{"formula": "tetragonal TaMo8", "sg": "#139", "xc": "r2SCAN", "D_calc [g/cm^3]": 10.99, "average nearest-neighbor distance [Å]": 2.721, "lattice constant a [Å]": 9.509, "lattice constant c [Å]": 3.169, "average nearest-neighbor distance around Mo (CN = 8) [Å]": 2.742}
{"formula": "orthorhombic Hf3ZrMo2Ge4", "sg": "#38", "xc": "r2SCAN", "D_calc [g/cm^3]": 10.56, "average nearest-neighbor distance [Å]": 2.604, "lattice constant a [Å]": 3.788, "lattice parameter b [Å]": 9.589, "lattice constant c [Å]": 9.601, "average nearest-neighbor distance around Hf (CN = 6) [Å]": 2.764}
{"formula": "Ba2SrV2O8", "sg": "R-3m", "xc": "HSE06", "D_calc [g/cm^3]": 4.890, "average nearest-neighbor distance [Å]": 1.898, "lattice constant a [Å]": 5.766, "lattice constant c [Å]": 20.95, "average nearest-neighbor distance around Ba (CN = 6) [Å]": 2.812, "average nearest-neighbor distance around Sr (CN = 6) [Å]": 2.661}
{"formula": "monoclinic ScSbS2", "sg": "#15", "xc": "PBEsol", "D_calc [g/cm^3]": 4.173, "average nearest-neighbor distance [Å]": 2.554, "lattice constant a [Å]": 16.48, "lattice parameter b [Å]": 3.566, "lattice constant c [Å]": 6.307, "∠(a, c) of the conventional cell [degrees]": 97.48}